Simulation summary

## Ir(100) with a 1,5-cyclooctadiene adlayer, 1.19 nm² cell, cod: 1,5-cyclooctadiene
RPBE//rev-vdW-DF2 results
remark: not checked against measurements
adsorption energy per adsorbate averaged over the adlayer, 0.8 per square nanometre, negative if bound: -0.82 eV
adsorption energy per adsorbate averaged over the adlayer, 1.7 per square nanometre, negative if bound: -0.70 eV
adsorption energy per adsorbate averaged over the adlayer, 3.4 per square nanometre, negative if bound: -0.15 eV

## unmodified AlN (10-10) surface, ordered monolayer of the alcohol C12H26O (R-OH → RO* + H*, R = dodecyl, H* on a surface anion), 4.32 × 10¹⁴ molecules/cm², 2 per cell
BEEF-vdW on rev-vdW-DF2 geometries results
remark: this kind of calculation missed its lab check; such changes were mostly too negative
coating-induced vacuum level shift without band bending: -0.05 eV

## wurtzite GaN co-doped with Zn (12.5% of cation sites) and Ge (12.5% of cation sites), 0 GPa, Ga$_{36}$Zn$_6$Ge$_6$N$_{48}$ quasirandom supercell, single configuration
r2SCAN+rVV10 results
mean Z*$_⊥$(N), perpendicular to c: -2.62 e
average Born effective charge of N along the c axis: -2.75 e

## clean Ru(0001) surface, band of the bend of CH bonded to two C and Ru (the 3rd highest in wavenumber of 7 such; 2 modes per cell) at the reacting site after the step RuCp2 → Ru(C5H5)* + C5H5*, in-plane cell area of 1.0 nm²
rev-vdW-DF2 results
remark: such values missed their lab check in r2SCAN+rVV10; the product may have lower forms
intensity-weighted band centre (harmonic): 1223 cm^-1

## tungsten (space group #229), random substitution of tungsten by chlorine, 3.0 for every 100 atomic sites of the perfect crystal
r2SCAN on PBEsol geometries results
approximate relative contribution of tungsten to the PDOS at E$_F$: 99 %
approximate relative contribution of chlorine to the PDOS at E$_F$: 1 %

## gaseous Cu(nacnac)(NCMe), name: (acetonitrile)(N,N'-dimethyl-2,4-pentanediiminato)copper
ωB97M-V//ωB97X-D3(BJ) results
remark: not checked against measurements; the ion may have a lower form; the ion is at best metastable; a dipole-bound anion wouldn't show in this basis
adiabatic electron affinity: -0.16 eV

## N/Ti(0001) penetration TS, 1.9 N atoms per nm², between the lowest-energy site up to 2.15 Å below the surface and the lowest-energy site 2.15–4.3 Å below it
rev-vdW-DF2 results
remark: magnetic, but relaxed without spin
N local-mode frequency, lower of two normal to the migration path, host frozen: 427 cm^-1
ν$_⊥$(N) (higher of two modes perpendicular to the path, fixed host): 611 cm^-1

## aqueous [Ni(HO$_2$)(H$_2$O$_2$)(O$_2$)(H$_2$O)$_3$]/[Ni(HO$_2$)$_3$(H$_2$O)$_3$]⁻ redox couple, ligand, in any protonation state: peroxide
ωB97M-V/SMD//B3LYP-D4 with no outer waters and a literature proton hydration energy results
remark: this method missed its lab check; the method's mean absolute error on like measurements is 0.49 V; a ligand is largely a radical, so the oxidation state is only formal
standard reduction potential vs. SHE: 0.26 V